* a-In–Ga–Zn–O with cation ratio In:Ga:Zn = 3:2:1, O atom (bonded to 1 In and 2 Ga; 2.97 Å from the defect) at interstitial H (charge -1; as a hydroxyl; nearest metals Ga at 2.5 Å, In at 2.7 Å, In at 2.9 Å, In at 2.9 Å and In at 3.0 Å): DFT-r2SCAN (remark: such values missed their lab check; a learned potential made the glass; it may ionize in a larger cell; metals trap two of the electrons, and in HSE06 such forms are almost never as stable as charge +1; includes a lasting rearrangement of the glass) quadrupole coupling C_Q of ¹⁷O 4.07 MHz, field-gradient asymmetry η 0.66